r²SCAN+rVV10 predicts that AcCsSe2 [R-3m, no. 166] has an in-plane (ab) electron effective mass of 0.50 m₀ and an electron mass parallel to the c-axis of 0.58 m₀.
r2SCAN meta-GGA predicts that CuLa2Pt4Zn3 [P-4m2, no. 115] has a ħω_p (intraband, unscreened) of 4.02 eV, a lowest principal unscreened plasma frequency of 3.51 eV, an energy of the lowest-lying plasmon of 10.91 eV, a plasmonic FOM (−Re ε/Im ε) at 633 nm of 0.34, an opaque-surface solar absorptance α_sol of 39 % and a visible light transmission (VLT) through a 10 nm film of 31 %.
HSE06 hybrid DFT predicts that ordered K0.5Li1.5O [P2_1/c, no. 14] has a theoretical E_g^dir of 4.79 eV and a theoretical band-gap energy (incl. SOC) of 4.79 eV.
r²SCAN+rVV10 gives Se4Ta3Te2 [P-6m2, no. 187] a ρ × λ (worst axis) of 246 ×10⁻¹⁶ Ω m² and a transport spin polarization of -11 %.
r²SCAN+rVV10 predicts that As3Ca2Sn2 [C2/m, no. 12] has a CIELAB lightness L* of 68, an a* (CIELAB colour) of 0.00, a yellowness (b*) of -4 and a chroma C* of 4.
r2SCAN meta-GGA gives Sc2SeZn [Cmcm, no. 63] a Re ε_r at 633 nm wavelength of -2.8 and an absorptive part ε_2 of the complex permittivity for 633 nm light of 8.6.
r2SCAN meta-GGA gives Na2PO2N [Cmc21] a cell volume per atom of 12.5 Å³ per atom.
r²SCAN+rVV10 gives VP5O15 [Pc] a net magnetic moment μ of 0.10 μB/atom.